DFT results

Within r2SCAN+rVV10, a slab model of the orthorhombic Pbcn Hf0.5Zr0.5O2 (111) surface (free-standing, 5 cation layers) (indexed with a = 4.9 Å, b = 5.7 Å, c = 5.2 Å, alternating Hf/Zr layers, coverage of 1 HF per 48 Å² surface cell on each side) (remark: the same calculation in HSE06 missed its lab check; it may have no barrier to the lower form; sensitive to the arrangement of H; only metastable; the k-mesh can miss a band edge) is found to have a depth of the bulk valence band maximum below the higher of the two surface vacuum levels of 8.05 eV and an E_vac − E_VBM(bulk) on the side with the lower vacuum level of 7.95 eV.